First-principles data

| compound | symmetry | case | method | remark | result |
|---|---|---|---|---|---|
| Mo2C | Pbcn, orthorhombic | Co diffusing by the vacancy mechanism, on Mo's site, paired with a vacancy of Mo, axes a < c < b | PBEsol on r2SCAN geometries | not checked against measurements; a lower path may be missing; activation energies built on it missed their lab check | migration barrier Em (∥ [001]) 2.68 eV; upper limit of the migration energy within the (010) plane 2.98 eV; peak energy of the highest impurity–vacancy exchange step, measured from the most strongly bound impurity–vacancy pair 2.09 eV |
| dissociation of adsorbed cyclo[C(CH2CH3)CH2CH2CH2CH2] into cyclo[C(CH2CH3)CH2CH2CH2CH]* and H* on Ru(0001) | - | - | harmonic transition-state theory on r2SCAN+rVV10//rev-vdW-DF2 | the same calculation in rev-vdW-DF2 missed its lab check on barriers; the saddle is mainly another motion than the bond's breaking | log10 of the forward rate constant in s⁻¹ at 200 °C 10.9; log10 of the forward rate constant in s⁻¹ at 300 °C 11.2; log10 of the forward rate constant in s⁻¹ at 400 °C 11.5; log10 of the reverse rate coefficient in s⁻¹ per surface site at 300 °C, for unit coverages of the reacting species 2.4 |
| gaseous Al(N(CH3)2)2(hfac) | - | 10 Pa in 100 Pa of N2, hfac: hexafluoroacetylacetonate | unimolecular rate theory on PBE0-D3(BJ) | the same calculation in ωB97M-V missed its lab check on main-group rates | decadic logarithm of the maximum total rate coefficient for single-step unimolecular decomposition in s⁻¹ at 100 °C -18.0; decadic logarithm of the maximum total rate coefficient for single-step unimolecular decomposition in s⁻¹ at 200 °C -10.7; decadic logarithm of the maximum total rate coefficient for single-step unimolecular decomposition in s⁻¹ at 300 °C -5.5; decadic logarithm of the maximum total rate coefficient for single-step unimolecular decomposition in s⁻¹ at 400 °C -1.8; lower-limit temperature for total one-step unimolecular decomposition at 0.01 s⁻¹ 395 °C |
| dissociation of adsorbed C2H4 into 2 adsorbed CH2 on Ru/Si-terminated CsCl-type RuSi(110) | - | - | harmonic transition-state theory on RPBE//rev-vdW-DF2 | - | log10 of the forward rate constant in s⁻¹ at 200 °C -8.7; log10 of the forward rate constant in s⁻¹ at 300 °C -5.0; log10 of the forward rate constant in s⁻¹ at 400 °C -2.4; log10 of the reverse rate coefficient in s⁻¹ per surface site at 300 °C, for unit coverages of the reacting species 7.7; log10 of the reactive uptake coefficient per gas-surface collision at T = 300 °C -19.4 |